DFT results

TiNb5C3 (R3) was studied in HSE06 (remark: doubtful: it includes the strain energy of another functional's geometry), where its formation energy equals -0.68 eV/atom.
Within LDA, tetragonal Ti6VCrMn8 (I4/mmm) (remark: doubtful: it includes the strain energy of another functional's geometry) is found to have a formation energy of -0.29 eV/atom.
Within r2SCAN, monoclinic Sr4GeSeBr2 (P2/m) is found to have a formation energy of -1.78 eV/atom.
rhombohedral InB4P3N2 (R3m) was studied in rev-vdW-DF2, where its formation energy equals -0.21 eV/atom.
Within TM, cubic ZrAu2Al (Fm-3m) is found to have a formation energy of -0.50 eV/atom.
Within mBEEF, rhombohedral Pb4SnS3Te2 (R3m) (remark: doubtful: it includes the strain energy of another functional's geometry) is found to have a formation energy of -0.43 eV/atom.
Within SevenNet-l3i5 (machine-learned potential), SrAu2GeS4 (I222) (remark: doubtful: it relaxed to a cell whose proportions differ from the given one's by over 8%) is found to have a formation energy of -0.69 eV/atom.
Within PBEsol, trigonal MgCd5S5Se (P3m1) is found to have a formation energy of -0.74 eV/atom.
Within MACE-MPA-0 (machine-learned potential), Y6IrSe12 (R-3) is found to have a formation energy of -1.43 eV/atom.
Within r2SCAN, D019 Ti3In is found to have a formation energy of -0.19 eV/atom.
Within vdW-DF, Zr3SiO8 (I-42m) is found to have a formation energy of -3.42 eV/atom.
triclinic Na2ZnBr2I2 (P1) was studied in r2SCAN, where its formation energy equals -1.38 eV/atom.
cubic Nb3Se (Pm-3n) was studied in PET-OMAD-S (machine-learned potential), where its formation energy equals -0.22 eV/atom.
Within r2SCAN-L, tetragonal Ru8Al (I4/mmm) (remark: doubtful: it includes the strain energy of another functional's geometry) is found to have a formation energy of 0.28 eV/atom.
Within LDA, orthorhombic SeOCl2 (Pca2_1) is found to have a formation energy of -0.61 eV/atom.
hexagonal Pd5Ni (P-62m) was studied in HSE06, where its formation energy equals -0.10 eV/atom.